{"formula": "LuScPd4Ag4", "sg": "No. 38", "case": "spin-orbit: if heavy", "xc": "Ziman's formula (on r2SCAN's electron-phonon coupling, with PBEsol's spin-orbit correction)", "phonon-limited TCR at 300 K (r2SCAN, including any SOC correction) [% per K]": 0.355}
{"formula": "Ti2NiB2", "sg": "No. 65", "xc": "r2SCAN meta-GGA", "cell volume per atom [Å^3/atom]": 10.5}
{"formula": "spinel ZnAl2S4", "xc": "G0W0 with spin-orbit coupling", "calculated bandgap energy [eV]": 4.00, "experimental value": "band gap 3.42 eV (spinel)"}
{"formula": "ScGaO3", "sg": "No. 33", "xc": "r2SCAN meta-GGA", "maximum longitudinal piezoelectric stress coefficient [C/m2]": 0.47, "largest d33 over all crystal orientations [pC/N]": 2.1, "maximum piezoelectric voltage constant g33 [mV m/N]": 15.5, "largest shear piezoelectric strain constant [pC/N]": 4.6, "hydrostatic piezoelectric coefficient dh [pC/N]": 2.2, "largest squared coupling factor of the longitudinal thickness mode [%]": 0.6}
{"formula": "Au2SnSb", "sg": "No. 31", "xc": "r2SCAN meta-GGA", "cell volume per atom [Å^3/atom]": 23.9}
{"formula": "NbW3", "sg": "No. 71", "case": "(103)-oriented surface", "xc": "r2SCAN meta-GGA", "surface energy γ [J m-2]": 3.57}
{"formula": "As2S3", "sg": "No. 161", "xc": "r2SCAN+rVV10", "shear modulus [GPa]": 10, "modulus of elasticity in tension [GPa]": 26, "experimental value": "As2S3 (amorphous): shear modulus 6.1 GPa, Young's modulus 15.9 GPa (298 K)"}
{"formula": "2H-AlP", "xc": "HSE06 hybrid DFT", "calculated bandgap energy [eV]": 2.67, "experimental value": "AlP (phase not stated): band gap 2.45 eV (approximate)"}
{"formula": "SrAuHg4", "sg": "No. 174", "xc": "r2SCAN meta-GGA", "calculated bandgap energy [eV]": 0.00}
{"formula": "CsSbTe4", "sg": "No. 2", "xc": "r2SCAN+rVV10", "cell volume per atom [Å^3/atom]": 39.6}
{"formula": "Hf3TaC4", "sg": "No. 221", "case": "(100)-oriented surface", "xc": "r2SCAN meta-GGA", "surface energy γ [J m-2]": 1.79}
{"formula": "SrRhSi3", "sg": "No. 107", "xc": "r2SCAN meta-GGA", "density [g/cm3]": 5.04, "energy above the lowest-energy combination of other phases [meV per atom]": 1, "cohesive energy of the solid [eV/atom]": 4.86, "D(EF) [per eV per atom]": 0.35}